TASK predicts that N-site Ga in pyrite-type GeN2 (on 1 of 16 sublattice sites) has a calculated maximum gap around the Fermi energy of 0.994 eV and a calculated gap between the highest occupied and lowest unoccupied levels of 0.000 eV.